When TlLaTeSe [F-43m] is calculated with r²SCAN+rVV10, the theoretical density is 6.67 g/cm^3 and the E_coh per atom is 4.42 eV atom⁻¹.